| compound | space group | case | functional | remark | result |
|---|---|---|---|---|---|
| Co4FeGe | C2/m | (100) face, film thickness 14.9 Å | HISS | - | computed band gap 0.0 eV |
| ordered Mg0.5Cd0.5Te0.5Se0.5 | Cc | - | SCAN+rVV10 | - | mean electron effective mass 0.15 electron masses |
| RhAsTe | P2_1/c | (010) face, film thickness 9.3 Å | MACE-MPA-0 (machine-learned potential) | - | surface energy 0.8 J/m² |
| Ta2CN | P-6m2 | neutral vacancy on the C sublattice, 36 atoms per supercell | DFT-PBEsol | - | density of states within about 0.4 eV of the Fermi level 0.480 states/eV per atom |
| ordered InSbSe1.5Te1.5 | P1 | nanosheet, 2L | r2SCAN+D3(BJ) | - | density of states within about 0.2 eV of the Fermi level 0.253 states/eV per atom |
| MoSSe | Pmma | neutral S vacancy, 24-atom cell | PBEsol+DMFT | - | largest lasting moment of a d shell in the paramagnet 0.094 μB; largest instantaneous moment of a d shell 1.775 μB |
| ordered Cd0.625Zn0.375Se0.25Te0.75 | R3m | neutral vacancy on the Cd sublattice (site 1 of 5), 48 atoms per supercell | DFT-r2SCAN | doubtful | net spin moment of the cell 0.447 μB; largest spin moment on one atom 0.055 μB |
| ordered BeSn0.5Ge0.5P2 | I-4 | - | SevenNet-l3i5+D3(BJ) (machine-learned potential) | - | volume 18 Å³ per atom |
| SrCaSn2Te4 | P2/m | neutral Te vacancy (next to 2 Ca, 3 Sn and 1 Sr), 32-atom cell | DFT-r2SCAN | - | computed widest gap near the Fermi level 0.961 eV; computed gap between filled and empty levels 0.961 eV |
| Ta2WMo2S10 | Cm | - | rev-vdW-DF2 | doubtful: it includes the strain energy of another functional's geometry | formation energy -1.1 eV per atom |
| Al6NiTi | C2/m | (010) face, film thickness 5.9 Å | DFT (LDA) | - | density of states within about 0.2 eV of the Fermi level 0.652 states/eV per atom |
| BaYPd2Ga2 | P-3m1 | (11-20) surface, 6.8 Å film | r2SCAN+SOC | - | computed band gap 0.0 eV |
| rock-salt scandium monosulfide | Fm-3m | Zn-for-Sc substitution, doped with 12.5% zinc | DFT-PBEsol | - | density of states within about 0.4 eV of the Fermi level 0.575 states/eV per atom |
| ordered LaCsSe0.5S0.5Te | Pm | - | DFT-PBEsol | - | volume 37 Å³ per atom |
| GaMg3Ca2 | R-3m | In-for-Ga substitution, 1 in every 4 substituted | DFT-r2SCAN | - | lattice constant a 6.032 Å; lattice constant c 14.90 Å; mean distance from the doped site to its 6 nearest neighbours 3.091 Å; change in volume per atom 1.476 % |
| CdLi2GeSe3Te | Cm | - | DFT-r2SCAN | - | volume 26 Å³ per atom |
| ordered TiPtGe0.25Si0.75 | R3m | neutral vacancy on the Ti sublattice (site 1 of 4), 36 atoms per supercell | BEEF-vdW | doubtful | computed widest gap near the Fermi level 0.363 eV |
| RuIr3O8 | Immm | - | PBEsol+DMFT | - | largest lasting moment of a d shell in the paramagnet 0.285 μB; largest instantaneous moment of a d shell 1.425 μB; mass enhancement of the quasiparticles 1.119 |
| Sn2In | - | film, in (001) orientation,, thickness ≈ 7 Å | DFT-HSE06 | doubtful | density of states within about 0.2 eV of the Fermi level 0.654 states/eV per atom |
| Pd2Sc5As | Fmmm | neutral antisite As on the Pd sublattice, 32 atoms per supercell, pure elements as reference | r2SCAN+SOC | doubtful: it includes the strain energy of another functional's geometry | formation energy -0.9 eV |
| Bi6SeS5Te3 | Cm | - | rev-vdW-DF2 | - | energy of mixing from Bi2Se2Te and Bi2S2Te in the R-3m structure 0.570 meV/atom |
| CoFeTi2Sb2 | I-42d | - | DFT-PBEsol | - | density of states within about 0.4 eV of the Fermi level 0.982 states/eV per atom; spin polarisation near the Fermi level -26.77 %; largest spin moment on one atom 0.815 μB |
| Cu2ScYO4 | P-3m1 | (11-20) face, film thickness 8.4 Å | DFT-PBEsol | - | computed smallest direct gap 2.053 eV |
| beta-molybdenum digermanide | I4/mmm | Cd-for-Ge substitution, 1 in every 18 substituted | DFT-HSE06 | - | density of states within about 0.4 eV of the Fermi level 0.267 states/eV per atom |